MgZnLa4O8 (space group Cmmm); PBE+D3(BJ) (remark: doubtful: it includes the strain energy of another functional's geometry); energy of mixing from MgLa2O4 and ZnLa2O4 in the I4/mmm structure: 1.407 meV/atom